First-principles data

We ran r2SCAN with spin–orbit coupling + Boltzmann transport with a constant mean free path on orthorhombic Pt3Sb2 (Ibam) (r²SCAN meta-GGA geometry, axes labelled b, a, c from longest to shortest) (remark: not checked against measurements) and found that its three-axis average of the transverse orbital MR at a field-mean free path product of 100 T nm is 2.2 %, its three-axis average of the transverse orbital MR at a field-mean free path product of 1000 T nm is 65 %, its longitudinal orbital magnetoresistance Δρ/ρ at Bℓ = 100 T nm, averaged over three axes is 0.88 % and its longitudinal orbital magnetoresistance Δρ/ρ at Bℓ = 1000 T nm, averaged over three axes is 19 %.